Fr2GaAlSe4 (space group C2) / r²SCAN+rVV10 / electron m* at 9° relative to the a–b plane normal: 0.25 m_0 / me* (9° from [100]): 0.29 m_0 / electron effective mass along b: 0.37 m_0
YCd2SbO6 (space group R3) / DFT (r2SCAN) / ab-plane effective electron mass: 0.30 m_0 / me* along c: 0.33 m_0
C13H15NO3 (space group Cc) / r²SCAN+rVV10 / electron effective mass me* at 17° to [101]: 21 m_0 / electron effective mass me* at 13° to [10−1]: 31 m_0 / electron effective mass along b: 34 m_0
Tl3AgNp2S6 (space group C2/m) / r²SCAN+rVV10 / me* (6° from [100]): 15 m_0 / electron effective mass along b: 16 m_0 / electron m* at 6° relative to the a–b plane normal: 40 m_0